Calculated properties

| crystal | case | method | remark | result |
|---|---|---|---|---|
| a-SiO2 with an OH site density of 4.1 sites/nm² | reaction O-H* + HfI4 → O-HfI3* + HI at a full inhibitor layer of bis(dimethylamino)dimethylsilane (bound by SiMe2(NMe2)2 + H* → SiC4H12N* + C2H7N; 2.1 per nm²), less one molecule per cell,, 1.45 nm² surface unit cell, gas-phase pressure of 10 Pa | transition-state theory on HSE06-D3(BJ)//r²SCAN+rVV10 | not checked against measurements; an unconfirmed saddle; one patch of a glass that a learned potential made; the reference layer relaxed to a lower form; the slab has a lower form; with estimated vibrations | Arrhenius activation energy of the reaction from the adsorbed state (250 °C) 0.65 eV; log10 of the rate constant of the reaction from the adsorbed state in s⁻¹ (250 °C) 6.9; log10 of the reverse rate constant in s⁻¹ (250 °C) 10.1; log10 of the reaction probability per collision (250 °C) -0.5 |
| amorphous Si3N4 with surface densities of 4.3 NH2 and 4.3 NH per nm² | reaction [C6H4N3]* + HfCl4 → Cl* + [C6H4N3]HfCl3 at a full inhibitor layer of benzotriazole (bound by benzotriazole + NH2* → C6H4N3* + NH3; 3.4 per nm²), 1.16 nm² surface unit cell, gas-phase pressure of 10 Pa | transition-state theory on ωB97M-V//r²SCAN+rVV10 | not checked against measurements; its edge-sharing tetrahedra may be unusually reactive; one patch of a glass that a learned potential made; the slab has a lower form; with estimated vibrations | Arrhenius activation energy of the reaction from the adsorbed state (250 °C) 1.72 eV; log10 of the rate constant of the reaction from the adsorbed state in s⁻¹ (250 °C) -5.8; log10 of the reverse rate constant in s⁻¹ (250 °C) -1.9; log10 of the rate constant of desorption of the gaseous product in s⁻¹ (250 °C) 12.5; log10 of the reaction probability per collision (250 °C) -16.0 |